{"compound": "hexagonal TaRbSe2", "space_group": "P-6m2", "method": "PBEsol", "remark": "doubtful", "mean electronic relative permittivity": 12.30, "mean lattice thermal conductivity at 300 K [W/(m K)]": 5.972, "lattice thermal conductivity across the c axis at 300 K [W/(m K)]": 7.104, "lattice thermal conductivity along the c axis at 300 K [W/(m K)]": 3.707, "mean lattice thermal conductivity at 300 K with a single isotope of each element [W/(m K)]": 6.096, "long-wavelength refractive index (mean over directions)": 3.507}
{"compound": "rhombohedral AlIn4P2As3", "space_group": "R3m", "method": "LDA", "remark": "doubtful: it includes the strain energy of another functional's geometry", "formation energy [eV/atom]": -0.25}
{"compound": "rhombohedral InRh3Ca2", "space_group": "R-3m", "method": "PBEsol+SOC", "density of states within about 0.2 eV of the Fermi level [states/eV per atom]": 0.707}
{"compound": "orthorhombic W2TaZrSi2", "space_group": "Fmm2", "method": "revTPSS", "calculated band gap [eV]": 0.00}
{"compound": "trigonal Al2GaAs3", "space_group": "P3m1", "system": "+2.4% (11-20) biaxial strain", "method": "PBEsol", "strain normal to the (11-20) plane [%]": -1.331}
{"compound": "Ta5Nb", "space_group": "Cmmm", "method": "HSE12s", "volume [Å³/atom]": 18.1}
{"compound": "ScGaAl2N4", "space_group": "Pm", "system": "-0.5% biaxial strain in the (100) plane", "method": "DD-RSH-CAM", "calculated band gap [eV]": 4.86}
{"compound": "tetragonal TaCrBa2SO5", "space_group": "I4mm", "method": "PBEsol", "remark": "not the ground state", "bulk modulus [GPa]": 125}